formula & space group & case & theory & remark & result \\
\hline
MoN (molybdenum mononitride) & Pnma, orthorhombic & Ar interstitial defect, Ar on the N site with that N pushed off-site, p(Ar) = 1 bar, provided no compound forms & r2SCAN+rVV10 on rescaled r2SCAN geometries & not checked against measurements; the defect's cell may have distorted, which slightly raises its energy; the small cell strains the interstitial, raising its energy & base-10 logarithm of the solid solubility of argon at 100 °C in atoms per matrix atom -178.6; base-10 logarithm of the solid solubility of argon at 400 °C in atoms per matrix atom -102.1; base-10 logarithm of the solid solubility of argon at 800 °C in atoms per matrix atom -66.7 \\
AlN(0001) slab with three F adatoms per four first-layer Al atoms & - & surface Al atom (bonded to F and 3 N; 1.7 Å below the adsorbate-free surface's top heavy atom) beside intact adsorbed acetic acid, at a coverage of 1.00/nm² & r2SCAN on r2SCAN+rVV10 geometries & the slab has an unscreened polarization field; a bond of the surface opens & net Bader charge of the aluminum atom in the ground state 2.43 e; Al Bader charge (core-hole state, incl. hole charge) 2.78 e \\
AlH2F adsorbed on Al-terminated NiAl(100) & - & - & RPBE//rev-vdW-DF2 & the same calculation in rev-vdW-DF2 missed its lab check & adsorption energy ΔE$_{ads}$ (exothermic negative) -2.19 eV; formation energy relative to Al(s), HF(g) and H$_{2}$(g) -2.60 eV \\
breaking of the Si-N bond by OH⁻(aq) in SiN_x modeled as the cluster Si(OH)$_{3}$-NH$_{2}$ & - & 2 extra explicit H2O, [etchant] = 1 M, associative pathway & B3LYP-D4/C-PCM & this method missed its lab check; ωB97M-V's Si-N barriers are far below those from measured etch rates & ΔG(lower → upper point) at T = 25 °C using the barrier-determining pair from ωB97M-V 58.6 kJ mol⁻¹ \\
amorphous As2Se3 & - & over 5 cells of 105 atoms & r2SCAN on r2SCAN+rVV10 geometries & a learned potential made the glass & calculated median HOMO–LUMO gap at the Γ point, tail states included 1.42 eV \\
amorphous SiO$_{2}$ with 4.1 OH groups/nm² & - & O atom (in C3H7O2V; bonded to V) of the adsorbed product of the step O-H* + O-VO(OiPr)2* → (O)2VO(OiPr)* + iPrOH (earlier: VO(OiPr)3 binds at O-H and loses OiPr as iPrOH), at a coverage of 0.69/nm² & r2SCAN on r2SCAN+rVV10 geometries & one small patch, and a learned potential made the glass; the surface is metastable, as it has a lower form; the product may have lower forms & net Bader charge of the oxygen atom in the ground state -0.72 e; O Bader charge (core-hole state, incl. hole charge) -0.46 e; Bader electron gain ΔN of the adsorbate in response to core ionization (overestimates the transferred charge) 0.40 \\
the aqueous cleavage of the Si-O bond of Si(OH)3-OB(OH)2 (a cluster model of borosilicate glass) by two HF & - & 3 further explicit waters, etchant at 1 mol/L, its parts already together, associative path & B3LYP-D4/C-PCM & this method missed its lab check & ΔG(lower → upper point) at T = 25 °C using the barrier-determining pair from ωB97M-V 55.1 kJ mol⁻¹ \\
OH-terminated anatase TiO$_{2}$(001) (4.7 terminal OH nm⁻²) & - & O atom (in Cl2HOTi; bonded to H and Ti, and to Ti of the surface) of the adsorbed product of the step O-TiCl3* + H2O → O-TiCl2(OH)* + HCl (earlier: TiCl4 binds at O-H and loses Cl as HCl), at a coverage of 0.78/nm² & r2SCAN on r2SCAN+rVV10 geometries & the real surface's full reconstruction is left out; the product may have lower forms & Bader electron gain ΔN of the adsorbate in response to core ionization (overestimates the transferred charge) 0.31 \\
β-ZrF$_{4}$(100) carrying one extra ZrF$_{4}$ formula unit & - & ligand transfer F* + CCl4 → Cl* + CFCl3, which hands Cl to the added Zr atom (originally bonded to 6 F), 1.54 nm² slab cell & r2SCAN+rVV10 & - & d_Cl-Zr (new bond, product) 2.35 angstrom \\
cubic yttrium sesquioxide & Ia-3, cubic & N on the O site, N↑ − N↓ equivalent to 1 μB at q = 0 and 0 μB at q = -1 & r²SCAN & the host also self-traps holes; such values missed their lab check & emission FWHM at 0 K for hole capture in charge state -1 0.49 eV \\
single adatom of In at a step of type A (square microfacet) on Co(0001) & - & - & transition-state theory on RPBE & the same calculation in r2SCAN+rVV10 missed its lab check on barriers; only a scale, as the barrier is under 3 kT & periphery-diffusion hopping rate per path along the foot of the step at 250 °C 9.9e+10 s⁻¹; periphery-diffusion hopping rate per path along the foot of the step at 400 °C 1.8e+11 s⁻¹ \\
In_Ru in a-Ru$_{72}$B$_{28}$ & - & avg. over sites & r²SCAN & not checked against measurements; a learned potential made the glass; only 1 site gave a value; sites were chosen for an easy hop of the host's atom & E$_{m}$ (hop into adjacent Ru vacancy) 0.35 eV \\
polar o-phase (Pca21) HfO$_{2}$ (101) film with 8 layers of metal ions and vacuum on both sides & - & polarization along c, on each face 1 sets of 3 O swapped for 2 N per 36 Å² cell, faces named by the polarization of the slab as cut & PBEsol on r2SCAN+rVV10 geometries & not checked against measurements; the film left that phase as it relaxed, and what it became depends on the search; the bare film is only metastable & formation energy from the clean slab per 2 N substituted for 3 O (NH$_{3}$ consumed, H$_{2}$O released, negative if exothermic) 3.467 eV \\
reaction Rh(hfac)(CO)2* → Rh(CO)2* + hfac* on Rh(111) precovered with 7.6 H per nm² & - & 1.57 nm² cell, hfac: hexafluoroacetylacetonate & rev-vdW-DF2 & this method missed its lab check on clean surfaces' barriers; the barrier may be too high, as the path starts above the reactants' lowest state & transition-state energy relative to the adsorbed reactant 0.90 eV; E$_{TS}$ − E(gas-phase reactant) -2.16 eV; ΔE$_{TS}$ relative to the clean surface (gas-phase reference for both) 0.35 eV \\
CdS (cadmium monosulfide) & F-43m, cubic & cleavage along the (110) plane, cleaved between atomic layers 2.08 Å apart, each surface terminated by both Cd and S & r²SCAN & on a k-mesh that may miss the band edges & calculated E$_{g}$ with the two halves rigidly pulled apart by 0.15 Å 1.51 eV; calculated E$_{g}$ with the two halves rigidly pulled apart by 0.3 Å 1.48 eV; calculated E$_{g}$ with the two halves rigidly pulled apart by 0.45 Å 1.45 eV; calculated E$_{g}$ with the two halves rigidly pulled apart by 0.56 Å 1.44 eV; calculated E$_{g}$ with the two halves rigidly pulled apart by 0.6 Å 1.43 eV; calculated E$_{g}$ with the two halves rigidly pulled apart by 0.8 Å 1.40 eV \\
near-interface C_O plus H in an a-HfO$_{2}$/a-InGa$_{3}$Zn$_{2}$O$_{8}$ stack & - & z = 0.1 Å into amorphous HfO$_{2}$, with z = 0 at interface 1 & HISS & one site in one model; includes a wider rearrangement of the stack; the passivant doesn't stay bonded at the defect; not checked against measurements & E$_{reaction}$ (passivation, H$_{2}$ reservoir) at E$_{F}$ = E$_{midgap}$ of amorphous InGa$_{3}$Zn$_{2}$O$_{8}$, negative for exothermic -1.36 eV \\